Calculated properties

Q: What does r2SCAN+U give for Ti3Ta2V4WO20 [Cm]?
A: The shear modulus is 67 GPa and the E-modulus is 180 GPa.